{"compound": "amorphous phase of InGaZnO4 (270 K/ps quench)", "system": "O atom (bonded to 2 Ga and 2 Zn at 1.89 to 2.08 Å), quenched sample no. 8, free of defects", "method": "HSE06 on r²SCAN geometries", "remark": "such values missed their lab check; a learned potential made the glass", "NQCC C_Q for ¹⁷O [MHz]": -2.52}
{"compound": "a-InGaO (In:Ga = 3:1)", "system": "O atom (bonded to 3 In at 2.03 to 2.13 Å), quenched sample no. 3, free of defects", "method": "r2SCAN meta-GGA", "remark": "such values missed their lab check; a learned potential made the glass", "NQCC C_Q for ¹⁷O [MHz]": 4.58, "electric field gradient asymmetry parameter": 0.35}
{"compound": "amorphous phase of In-Ga-Zn-O with 1:3:2 cation stoichiometry", "system": "O atom (neighbours Ga at 1.84 Å (which has 4 O), Ga at 1.92 Å (3 O), In at 2.14 Å (5 O); 3.29 Å from the defect) at an O vacancy holding one H (charge -1; as H on metal; the missing O was bonded to 3 Ga; nearest metals Ga at 1.6 Å, Ga at 1.8 Å, Ga at 2.1 Å, Ga at 3.4 Å and Ga at 3.6 Å)", "method": "HSE06 on r²SCAN geometries", "remark": "such values missed their lab check; a learned potential made the glass; metals trap two of the electrons, and in HSE06 such forms are almost never as stable as charge +1", "NQCC C_Q for ¹⁷O [MHz]": 4.10, "electric field gradient asymmetry parameter": 0.42}
{"compound": "a-InGaO (In:Ga = 1:5)", "system": "O atom (bonded to 3 Ga; 3.48 Å from the defect) at interstitial H (charge -1; as a hydroxyl; nearest metals Ga at 2.3 Å, Ga at 2.4 Å, In at 2.6 Å, Ga at 2.8 Å and Ga at 3.0 Å)", "method": "r2SCAN meta-GGA", "remark": "such values missed their lab check; a learned potential made the glass; metals trap two of the electrons, and in HSE06 such forms are almost never as stable as charge +1", "NQCC C_Q for ¹⁷O [MHz]": 6.25, "electric field gradient asymmetry parameter": 0.69}
{"compound": "amorphous phase of In-Ga-Zn-O with 1:4:1 cation stoichiometry", "system": "O atom (bonded to 2 In and 1 Ga; 3.88 Å from the defect) at interstitial H (charge -1; as a hydroxyl; nearest metals Ga at 2.4 Å, Ga at 2.4 Å, Ga at 2.5 Å, In at 2.7 Å and In at 2.9 Å)", "method": "r2SCAN meta-GGA", "remark": "such values missed their lab check; a learned potential made the glass; metals trap two of the electrons, and in HSE06 such forms are almost never as stable as charge +1; includes a lasting rearrangement of the glass; the sign means little, as η is near 1", "NQCC C_Q for ¹⁷O [MHz]": -5.24, "electric field gradient asymmetry parameter": 0.90}
{"compound": "amorphous phase of In-Ga-Zn-O with 1:1:2 cation stoichiometry", "system": "O atom (bonded to 1 In, 1 Ga and 1 Zn at 1.83 to 2.07 Å), quenched sample no. 5, free of defects", "method": "HSE06 on r²SCAN geometries", "remark": "such values missed their lab check; a learned potential made the glass", "NQCC C_Q for ¹⁷O [MHz]": 5.95}
{"compound": "a-InZnO (In:Zn = 1:1)", "system": "O atom (bonded to 3 In and 1 Zn; 2.73 Å from the defect) at an O vacancy (charge 0; the missing O was bonded to 3 In; nearest metals In at 1.8 Å, In at 1.9 Å, In at 2.7 Å, Zn at 3.0 Å and Zn at 3.3 Å)", "method": "LAK on r²SCAN geometries", "remark": "such values missed their lab check; a learned potential made the glass; the sign means little, as η is near 1", "NQCC C_Q for ¹⁷O [MHz]": 1.95}
{"compound": "amorphous In-Ga-Zn oxide (In:Ga:Zn = 2:1:1)", "system": "O atom (neighbours Zn at 1.93 Å (which has 4 O), Zn at 1.95 Å (4 O), In at 2.14 Å (6 O), Ga at 2.16 Å (5 O); 3.12 Å from the defect) at an O vacancy (charge 0; the missing O was bonded to 1 Ga and 2 Zn; nearest metals Ga at 1.6 Å, Zn at 1.6 Å, Zn at 2.8 Å, Zn at 3.0 Å and Zn at 3.3 Å)", "method": "LAK on r²SCAN geometries", "remark": "such values missed their lab check; a learned potential made the glass", "NQCC C_Q for ¹⁷O [MHz]": 1.71, "electric field gradient asymmetry parameter": 0.84}